Computed values

Formula & Functional & Remark & Static dielectric constant \\
\hline
amorphous silicon oxynitride (SiO$_{0.58}$N$_{0.947}$) & DFT (r2SCAN) & a learned potential made the glass & 7.08 \\
amorphous Se$_{0.54}$S$_{0.3}$Ge$_{0.16}$ & DFT (r2SCAN) & a learned potential made the glass & 6.34 \\
amorphous Hf$_{0.32}$La$_{0.3}$Zr$_{0.28}$Nb$_{0.1}$O$_{1.9}$ & DFT (r2SCAN) & a learned potential made the glass & 22.7 \\
amorphous In71W16Mg13 oxide & DFT (r2SCAN) & a learned potential made the glass & 16.5 \\